DFT results

Calculations on Ti diffusion along the Σ3 (112)[1-10] symmetric tilt grain boundary in fcc Al with r2SCAN (remark: this method missed its lab check) yield an activation energy Q for diffusion parallel to [1-10], incl. any defect formation of 1.67 eV, an activation energy Q for diffusion parallel to [11-1], incl. any defect formation of 2.00 eV, an activation energy difference relative to bulk diffusion, along the easiest direction of -0.65 eV and an activation energy in the easiest direction minus the bulk value, plus the segregation energy of -0.84 eV.
With PBEsol, we obtain for F diffusion along the Σ5 (001) twist grain boundary in bcc W (remark: the same calculation in r2SCAN missed its lab check) an activation energy Q for diffusion parallel to [310], incl. any defect formation of 0.81 eV, an activation energy Q for diffusion parallel to [-130], incl. any defect formation of 0.81 eV, an activation energy difference relative to bulk diffusion, along the easiest direction of -0.23 eV and an activation energy in the easiest direction minus the bulk value, plus the segregation energy of -3.15 eV.
Calculations on Ag diffusion along the Σ5 (310)[001] symmetric tilt grain boundary in fcc Rh with RPBE (remark: the same calculation in r2SCAN missed its lab check; may depend on the cell's width) yield an activation energy Q for diffusion parallel to [001], incl. any defect formation of 1.90 eV, an activation energy Q for diffusion parallel to [1-30], incl. any defect formation of 2.05 eV, an activation energy difference relative to bulk diffusion, along the easiest direction of -1.30 eV and an activation energy in the easiest direction minus the bulk value, plus the segregation energy of -2.01 eV.
With r2SCAN, we obtain for Cl hopping along the coincidence-site interface of Cu(111) with Si-terminated cubic 3C-SiC(111) (matched at 13:9 surface cells, rotated by 13.9°, SiC strained by -1.4% and -1.4%) (remark: this method missed its lab check; an idealized interface) an activation energy Q for diffusion parallel to [-101], incl. any defect formation of 2.62 eV, an activation energy Q for diffusion parallel to [1-21], incl. any defect formation of 2.62 eV, an activation energy difference relative to bulk diffusion, along the easiest direction of 1.18 eV and an activation energy in the easiest direction minus the bulk value, plus the segregation energy of -0.37 eV.
With RPBE, we obtain for Al diffusion along the coincidence interface of Rh(111) with Si-terminated 3C-SiC(111) (matched at 4:3 surface cells, rotated by 30°, SiC strained by 0.7% and 0.7%) (remark: the same calculation in r2SCAN missed its lab check; an idealized interface) an activation energy Q for diffusion parallel to [-101], incl. any defect formation of 2.78 eV, an activation energy Q for diffusion parallel to [1-21], incl. any defect formation of 2.78 eV, an activation energy difference relative to bulk diffusion, along the easiest direction of -0.43 eV and an activation energy in the easiest direction minus the bulk value, plus the segregation energy of -0.50 eV.
Calculations on Cu lattice diffusion in face-centred cubic Ir with PBEsol (remark: the same calculation in r2SCAN missed its lab check) yield a diffusion activation energy Q, including any defect formation of 4.36 eV.
Calculations on Mg diffusion along the coincidence interface of Mo(110) with Ti-terminated TiN(111) (matched at 14:13 surface cells, rotated by 0.8°, TiN strained by 0.2% and -2.7%) with RPBE (remark: the same calculation in r2SCAN missed its lab check; an idealized interface) yield an activation energy Q for diffusion parallel to [-111], incl. any defect formation of 3.74 eV, an activation energy Q for diffusion parallel to [1-12], incl. any defect formation of 3.74 eV, an activation energy difference relative to bulk diffusion, along the easiest direction of -0.12 eV and an activation energy in the easiest direction minus the bulk value, plus the segregation energy of -0.14 eV.
Calculations on Cu diffusion along the coincidence-site-lattice interface between Ru(0001) and Ti-terminated TiN(111) (matched at 16:13 surface cells, rotated by 13.9°, TiN strained by 0.3% and 0.3%) with PBEsol (remark: the same calculation in r2SCAN missed its lab check; an idealized interface) yield an activation energy Q for diffusion parallel to [2-1-10], incl. any defect formation of 4.13 eV, an activation energy Q for diffusion parallel to [01-10], incl. any defect formation of 4.13 eV, an activation energy difference relative to bulk diffusion, along the easiest direction of -0.89 eV and an activation energy in the easiest direction minus the bulk value, plus the segregation energy of -1.55 eV.